First-principles data

According to PET-OMat-S (machine-learned potential), VRuSi (P31m) (remark: doubtful) has a shear modulus (VRH average) of 81.10 GPa, a Hill Young's modulus EH of 215.0 GPa, a ν_VRH of 0.325, a vL (polycrystal) of 6.556 km/s, a transverse elastic wave velocity in the polycrystal of 3.336 km/s and an elastic Debye temperature θD of 465.4 K.

According to DFT (PBEsol), WMoO6 (P21) (-2.25% uniaxial strain along [010], other dimensions held) has an avg. NN distance rNN of 1.770 Å, a shortest W–neighbor distance in the first coordination shell of 1.763 Å and a maximum distance from W to its first-shell neighbors of 2.145 Å.

At the MACE-MPA-0 (machine-learned potential) level, LuAl2N3 (Immm) (remark: without LO-TO splitting) shows an ω_max(Γ) of 666 1/cm.

According to DFT (PBE), a 2D sheet of ZrSSe has a computed direct band gap of 1.259 eV.

According to DFT (PBEsol), Cs4GaVAs4 (I222) (-2.4% biaxial strain in the (010) plane) has a maximum distance from As to its first-shell neighbors of 2.482 Å and a strain perpendicular to the (010) plane of 2.781 %.

According to DFT (PBE), LaFeZn (Pm) has an atomic volume of 20 Å^3/atom.

At the DFT (PBEsol) level, delafossite copper indium oxide (-1% biaxial strain in the (10-10) plane) (remark: doubtful) shows a harmonic mean of the directional hole effective masses of 2.682 m₀.

According to HSE06@PBE, BaPbHf2O6 (P4/mmm) (-4.5% biaxial strain in the (001) plane, other dimensions held) has a computed Eg of 4.8 eV.